Calculated properties

Within transition-state theory on HSE06-D3(BJ)//r²SCAN+rVV10, the reaction O-[C6H12BO2]* + HfCl4 → O-HfCl3* + [C6H12BO2]Cl at a full inhibitor layer of pinacolborane (bound by HBpin + H* → BC6H12O2* + H2; 3.3 per nm²), less one molecule per cell, on amorphous HfO2 with 6.7 OH per nm² (1.19 nm² cell, gas at 10 Pa) (remark: not checked against measurements; one patch of a glass that a learned potential made; with estimated vibrations) is found to have a log10 of the site-normalised net rate (s⁻¹) at 150 °C, parallel reactions not considered of -5.9, a log10 of the site-normalised net rate (s⁻¹) at 250 °C, parallel reactions not considered of -4.9 and a log10 of the site-normalised net rate (s⁻¹) at 350 °C, parallel reactions not considered of -4.2.